Calculated properties

a Si dangling bond (backed by two Si and one O) with added S near the interface of SiO2 on Si0.75Ge0.25(001) strained to Si, 0.8 Å into the Si0.75Ge0.25 from interface 2 / DFT (r2SCAN) (remark: one site in one model; a lower structure may be missing; the passivant also bonds to other atoms; the same calculation in HSE06 missed its lab check) / transition level above valence band of Si0.75Ge0.25 (+1/-1): 0.17 eV
N on Si's site near the interface of pseudomorphic Si0.75Ge0.25 on Si(001), 7.2 Å into the Si from interface 1, at a site bonded to 4 Si / hybrid DFT (HSE06) (remark: one site in one model; this method missed its lab check) / transition level above valence band of Si0.75Ge0.25 (+1/0): 0.19 eV / transition level below conduction band of Si0.75Ge0.25 (+1/0): 0.72 eV / transition level above valence band of Si (+1/0): 0.46 eV / transition level below conduction band of Si (+1/0): 0.67 eV / transition level above valence band of Si0.75Ge0.25 (0/-1): 0.63 eV / transition level below conduction band of Si0.75Ge0.25 (0/-1): 0.28 eV
O-vacancy–2H complex near the interface of a HfO2/SiO2 bilayer on Si0.75Ge0.25(001) strained to Si, 1.3 Å into the amorphous SiO2 from interface 1, the upper (001) face of Si0.75Ge0.25 against SiO2 / hybrid DFT (HSE06) (remark: one site in one model; one charge is only metastable; the passivant doesn't stay bonded at the defect; its depth differs with its charge; this method missed its lab check) / transition level above valence band of Si0.75Ge0.25 (+2/+1): 1.03 eV / transition level above valence band of Si0.75Ge0.25 (+1/0): -3.22 eV